Simulation summary

Q: What does r2SCAN+rVV10 and HSE06 give for C8H8Cl2CoN2S2 (C2/c)?
A: The ε(0) is 4.8.

Task: estimate the r2SCAN and r2SCAN+rVV10 result for RbCdAuS₂ (Pcca).
Answer: ε(0) 8.8

Q: What does r2SCAN and HSE06 give for Ba5Ru2O9Br2 (P63/mmc)?
A: The ε(0) is 12.4.

Task: estimate the r²SCAN result for CaMg3O4 (Cmmm).
Answer: ε(0) 13.1

Task: estimate the r2SCAN and r2SCAN+rVV10 result for ordered Mg₀.₄Cd₀.₆Se (I4̄m2).
Answer: ε(0) 8.3

Q: What does r²SCAN give for Ca2Ge (Pnma)?
A: The ε(0) is 24.5.

Q: What does r2SCAN and HSE06 give for CaAgF₅ (P1̄) (remark: has imaginary modes)?
A: The ε(0) is 6.3.

Task: estimate the r2SCAN+U and HSE06 result for orthorhombic lanthanum orthoferrite (Pnma).
Answer: ε(0) 32.0

Task: estimate the r²SCAN result for stannite copper magnesium tin sulfide.
Answer: ε(0) 10.0

Q: What does r2SCAN and HSE06 give for Sr2TmRuO6 (P21/c)?
A: The ε(0) is 21.7.

When KF (Fm-3m) is measured, the static permittivity is 5.5 (table mostly at 300 K).
Task: estimate the r²SCAN result for potassium fluoride (Pm3̄m).
Answer: ε(0) 8.2

Q: What does r²SCAN give for zinc rhodium oxide (Fd3̄m)?
A: The ε(0) is 11.0.

Task: estimate the r2SCAN and r2SCAN+rVV10 result for zirconium triselenide (Cmcm).
Answer: ε(0) 12.2

Q: What does r2SCAN and r2SCAN+rVV10 give for W₂MoTe₄Se₂ (P3m1)?
A: The ε(0) is 14.0.

Task: estimate the r2SCAN and HSE06 result for GdCuO₃ (Pnma).
Answer: ε(0) 14.3

Task: estimate the r²SCAN result for strontium scandate (Cmcm).
Answer: ε(0) 20.8

Task: estimate the r²SCAN result for Ba₃In₂O₅Se (P4/mmm).
Answer: ε(0) 32.1

Task: estimate the r2SCAN and r2SCAN+rVV10 result for Ba3InS4Cl (I4/mcm).
Answer: ε(0) 16.9

Task: estimate the r2SCAN+U and HSE06 result for lithium cobalt silicate (Pna2₁).
Answer: ε(0) 6.2

Task: estimate the r2SCAN+rVV10 and HSE06 result for CuMn₂InSe₄ (I4̄2m).
Answer: ε(0) 9.0

Experiment gives SrSnO3 (Pnma) a static permittivity of 18 (perovskite, ceramic, 293 K, at 1 MHz).
Q: What does r²SCAN give for orthorhombic perovskite strontium stannate (Pnma)?
A: The ε(0) is 15.9.

Q: What does r2SCAN+U and HSE06 give for CaYMo₂O₈ (I4̄)?
A: The ε(0) is 15.0.

Task: estimate the r2SCAN and HSE06 result for Ba₄PdTaO₈ (Cmmm).
Answer: ε(0) 18.7

Task: estimate the r²SCAN result for SrGaAlS₄ (P4/nbm).
Answer: ε(0) 8.5